We ran SCAN+rVV10 on H8N2IBr in P4mm and found that its formation energy referenced to the P4/nmm phases of H₄NI and H₄NBr is 5.167 meV atom⁻¹.